Calculated properties

Within r2SCAN, Rh interstitial in a-Y2Si2O7 (charge state 0, averaged over the lowest-energy site in each cell) (remark: this method missed its lab check; a learned potential made the glass) is found to have a shortest interatomic distance from Rh of 2.09 Å.

An O atom (of a hydroxyl; neighbours In at 2.17 Å (which has 6 O), In at 2.20 Å (6 O), In at 2.44 Å (6 O); H at 1.020 Å; 1.02 Å from the defect) at interstitial H (charge +1; as a hydroxyl; nearest metals In at 2.5 Å, In at 2.6 Å, In at 2.8 Å, Ga at 2.8 Å and In at 3.1 Å) in non-crystalline In-Ga oxide of metal composition In:Ga = 2:1 (broadening of 1 eV, energy axis shifted so the ZnO peak matches experiment) was studied in r2SCAN with half a core hole (remark: not checked against measurements; a learned potential made the glass), where its O K-edge XAS peak cross-section (1st of 2 peaks) equals 1.01 Mb and its X-ray absorption cross-section σ at the 2nd of 2 O K-edge peaks equals 1.49 Mb.

Within transition-state theory on PBEsol, a lone Ta ad-atom on Pd(111) (remark: the same calculation in r2SCAN+rVV10 missed its lab check on barriers; the prefactor is assumed, and may be tenfold off; only a scale, as the barrier is under 3 kT) is found to have a per-path rate constant for hopping in the lowest-barrier direction at 100 °C of 6.9e+11 s⁻¹, a per-path rate constant for hopping in the lowest-barrier direction at 250 °C of 1.9e+12 s⁻¹ and a per-path rate constant for hopping in the lowest-barrier direction at 400 °C of 3.7e+12 s⁻¹.

hexagonal Pd2Si (dipalladium silicide) [P-62m] (Fe2P-type crystal, [0001] shear loading on (11-20), cell otherwise free to relax) was studied in r2SCAN, where its relative volume change at 1.4% shear strain equals 0.0 %, its relative volume change at 3.5% shear strain equals 0.1 %, its relative volume change at 7% shear strain equals 0.4 %, its relative volume change at 8.8% shear strain equals 0.7 %, its relative volume change at 10.5% shear strain equals 1.0 % and its relative volume change at 12.2% shear strain equals 1.3 %.

Within r2SCAN+rVV10, the reaction Nb-O + H2 → Nb-H + H-O of one molecule with one Nb-O bond in non-crystalline Nb2O5 (product state at one 3.99 Å bond chosen for a low-energy transition state, attacked Nb bonded to 6 O, leaving O bonded to 2 Nb at 55° and 167° to that bond) (remark: a learned potential made the glass; other bonds change too; reducing the cations instead may be far more favourable; the attacked bond doesn't fully break) is found to have a separation between the Nb under attack and the departing O of 3.80 Å, a Nb–H distance (attacked atom to the molecule's attacking atom) of 1.77 Å, a distance between the attacking H of the molecule and the transferred H of 1.88 Å and a distance between the leaving-group oxygen and the transferring hydrogen of 0.98 Å.

Within HSE06, P on Si's site next to a vacancy of N in beta-Si3N4 [P63/m] (on the N site with 3 Si neighbours at a mean 1.74 Å, net spin 0 μB at charge -2 and 1 μB at charge -3) (remark: it has rearranged away from the named sites; such energies were too low in their lab check) is found to have a vertical PL energy, conduction band electron captured by the defect at q = -2 of 0.13 eV, a vertical photoionisation energy for electron release from charge state -3 of 3.05 eV, a vertical emission energy for radiative capture of a hole by the defect in charge state -3 of 2.72 eV and a vertical optical transition energy for hole ionization at q = -2 of 5.63 eV.

Within LAK on r2SCAN geometries, an O atom (neighbours Ga at 1.85 Å (which has 4 O), Ga at 1.95 Å (5 O), In at 2.10 Å (5 O); 2.66 Å from the defect) at an O vacancy (charge 0; the missing O was bonded to 3 In and 1 Ga; nearest metals Ga at 1.6 Å, In at 1.8 Å, In at 2.6 Å, In at 2.7 Å and Ga at 3.2 Å) in non-crystalline In–Ga–Zn oxide with [In]:[Ga]:[Zn] = 1:4:1 (remark: such values missed their lab check; a learned potential made the glass) is found to have an oxygen-17 quadrupolar coupling C_Q of 2.74 MHz and an electric-field-gradient (EFG) asymmetry η of 0.38.

Within BEEF-vdW on rev-vdW-DF2 geometries, an ordered monolayer of the amine C12H27N (R-NH2 → RNH2*, R = dodecyl) on clean ruthenium (10-10) surface (molecules packed at 4.36 per nm², 1 to a cell) (remark: not checked against measurements) is found to have a monolayer formation energy per molecule from the uncoated substrate and the vapor (negative values favorable) of -1.65 eV and a substrate workfunction (WF) before SAM deposition of 4.97 eV.

Within HSE06, a V_N carrying 2 extra H atoms near the Si2N2O/Si(001) heterointerface (0.2 Å on the silicon side of interface no. 1) (remark: one site in one model) is found to have a net magnetic moment (spin only) in charge state 0 of 1 Bohr magnetons and a Hirshfeld spin population of the most spin-polarized atom, Si, charge state 0 of 0.44 Bohr magnetons.

Within r2SCAN+rVV10, a Si atom (bonded to 2 N and 2 C) of intact adsorbed SiMe2(NMe2)2 on bare MgO(100) (coverage 0.71 per nm²) is found to have a Si–N bond length of 1.78 Å, a minimum Si–C bond length of 1.86 Å, a largest bonded Si–C distance of 1.88 Å and a vertical offset Δz from the highest non-H atom of the pre-adsorption surface of 3.3 Å.

Within r2SCAN, V_Si near the SiO2/Si0.5Ge0.5(001) interface (Si0.5Ge0.5 pseudomorphic to Si) (d_int = 7.9 Å in Si0.5Ge0.5 (interface #1), 1NN shell: 2 Ge, 2 Si) (remark: one site in one model; shallow levels aren't counted) is found to have a thermodynamically stable charge state for E_F at the Si0.5Ge0.5 valence band maximum of 0.00 e and a q (E_F at Si0.5Ge0.5 CBM) of -2 e.

The (221) surface plane of cubic Pt (platinum) [Fm-3m] (stepped surface with (111) terraces, unreconstructed) was studied in RPBE on rescaled PBEsol geometries (remark: not checked against measurements), where its surface energy γ equals 1.38 J m⁻². In the lab, Pt (Fm-3m) shows a mean surface energy of 2.28 J/m² (polycrystal).